When an O vacancy in hexagonal lanthanum oxide (charge -1, spin 1/2, on the O site with 6 La at a mean 2.73 Å, about C3v symmetry, nucleus: La with 7 O at 2.31 to 2.75 Å, 3.98 Å from the atom with the most spin, mean of 3 alike) is calculated with DD-PBE0 on HSE06 geometries (remark: hardly checked against measurements for such a metal; this charge is never the stable one; the defect's images may have set the spin's place; the orbital term is left out, and may be large; the isotropic part lacks core polarization), the ¹³⁹La isotropic hyperfine coupling constant is 14.1 MHz and the b(¹³⁹La) (A∥ = a_iso + 2b) is 0.30 MHz.